Computed values

With HSE06, we obtain for LuZn3 (Pnma) (relaxed using the r2SCAN functional, b the shortest axis and c the longest) a ballistic conductance per area (across the (001) plane) of 0.324 ×10¹⁵ S/m², a ballistic conductance per area (across the (100) plane) of 0.461 ×10¹⁵ S/m², a ballistic conductance per area (across the (010) plane) of 0.527 ×10¹⁵ S/m², a ballistic conductance per area (across the (110) plane) of 0.518 ×10¹⁵ S/m², a ballistic conductance per area (across the (101) plane) of 0.457 ×10¹⁵ S/m² and a ballistic conductance per area (across the (011) plane) of 0.508 ×10¹⁵ S/m².